First-principles data

Formula & System & Theory & Remark & Result \\
\hline
O-covered TiN(111) (1 ML O in the sites the next N layer would occupy), 1/3 of the O carrying H & reaction O-H* + SiMe3(NMe2) → O-SiMe3* + HNMe2 (SiMe3(NMe2) = (dimethylamino)trimethylsilane), 0.93 nm² cell & rev-vdW-DF2//r2SCAN+rVV10 & not checked against measurements & reaction energy before product desorption, relative to the separated reactants -0.82 eV; reaction energy from the separated reactants to the separated products -0.66 eV; product desorption energy 0.16 eV \\
isolated neutral Rh–Xe diatomic system & lowest electronic state found, spin-unrestricted & scalar-relativistic r2SCAN & - & N↑ − N↓ at 2.4 Å separation 1; N↑ − N↓ at 2.6 Å separation 1 \\